Simulation summary

ωB97M-V/SMD//B3LYP-D4 run on sixth transition state in the aqueous oxidation of the Ga-As bond of GaCl2(H2O)-AsH2 (a cluster model of GaAs) by Br2, 3 further explicit waters, etchant at 1 mol/L, multistep oxidation; at this point: As-Br forms and H transfer finished: Wiberg bond index of the Ga–As bond to the leaving group = 0.69, partial charge on the central Ga from IAO population analysis = 0.62 e, net atomic charge of the leaving As from IAO population analysis = 0.82 e